Calculated properties

When Ca₂Bi₃ (C2/m, No. 12) is calculated with GGA-PBEsol (remark: without LO-TO splitting), the top optical phonon is 176 cm⁻¹.
When In2Al3As5 (Cm) is calculated with PET-MAD-S 1.6 (machine-learned potential) (remark: without LO-TO splitting), the top optical phonon is 361 cm⁻¹.